With rev-vdW-DF2, we obtain for a bilayer of GaSe-type GaInS2 (S-In-Ga-S from the bottom) on GaSe-type GaInS2 (S-Ga-In-S from the bottom) in AbbA AbbA stacking (sites lettered from the bottom, anions in capitals) (remark: not checked against measurements) an energy relative to AbbA BccB stacking of 69.94 meV per unit cell and an interlayer spacing between the facing atomic planes of 3.631 Å.
Calculations on a bilayer of GaSe-type GaInTe2 (Te-Ga-In-Te from the bottom) on GaSe-type GaInTe2 (Te-In-Ga-Te from the bottom) in AbbA AbbA stacking (sites lettered from the bottom, anions in capitals) with r²SCAN+rVV10 (remark: not checked against measurements) yield an energy relative to AbbA BccB stacking of 92.53 meV per unit cell and an interlayer spacing between the facing atomic planes of 4.341 Å.
Calculations on a parallel bilayer of GaSe-type AlS midway between AbbA BccB and AbbA CaaC stacking (sites lettered from the bottom, anions in capitals) with r²SCAN+rVV10 (remark: not checked against measurements) yield an energy relative to AbbA BccB stacking of 11.37 meV per unit cell and an interlayer spacing between the facing atomic planes of 3.365 Å.